Calculated properties

HSE06 hybrid DFT predicts that Pd₂TaP₂ (P3̄m1, #164) (in the unit cell of ZrPd₂P₂) has a D(E) averaged from about 0.2 eV below to about 0.2 eV above E_F of 0.359 states/eV per atom. MACE-MPA-0 (machine-learned potential) gives Ga₄CdP₄Se (R3m, #160) a formation energy of -0.42 eV per atom. HSE06 hybrid DFT predicts that magnesium metastannate (P2₁/m, #11) (-2.4% axial strain in the [010] direction) has a lowest q = 0 optical phonon frequency ν_opt (minus sign if imaginary) of 94.52 cm^-1. MACE-MPA-0+D3(BJ) (machine-learned potential) predicts that AuScSe₂ (P3̄m1, #164) has a formation energy of -0.93 eV per atom. GGA-PBEsol predicts that CsK4CuO2Se (P4/mmm) (-0.75% uniaxial strain along [001]) (remark: doubtful) has a direction-averaged optical dielectric constant of 3.482 and a polarization-averaged long-wavelength refractive index of 1.866. HSE06 hybrid DFT gives Ti6O (P-31m) (-1% uniaxial strain along [11-20]) a D(E) averaged from about 0.2 eV below to about 0.2 eV above E_F of 0.453 states/eV per atom, a ΔE vs. the undeformed cell of 0.868 meV per atom and an applied uniaxial stress (σ > 0 for tension) of -2.022 GPa. SevenNet-0+D3(BJ) (machine-learned potential) predicts that GaAsO₃ (R3m, #160) has a mean atomic volume of 12.7 Å³ per atom. OFR2 gives FeNi3 (I4/mmm) a D(E) averaged from about 0.2 eV below to about 0.2 eV above E_F of 0.957 states/eV per atom, an avg. Fermi velocity v_F of 2.468 10⁵ m/s, a DOS spin polarization near E_F of -66.92 % and a largest local magnetic moment (spin contribution) of 2.883 μ_B. Experiment gives FeNi3 (Cu3Au type, Pm-3m) an ordered moment of 2.99 μB (for Fe, ordered state).